First-principles data

crystal & symmetry & system & functional & substitution energy [eV] \\
\hline
Nb₂Mn₃Rh & P6₃/mmc & Cu incorporated on the Rh sublattice, site fraction 1/6 & PET-MAD-S 1.6 (machine-learned potential) & 1.24 \\
CrMn₃S₆ & R3̄ & Ti incorporated on the Mn sublattice (site 2 of 2), site fraction 1/9 & PET-OMat-S (machine-learned potential) & -2.00 \\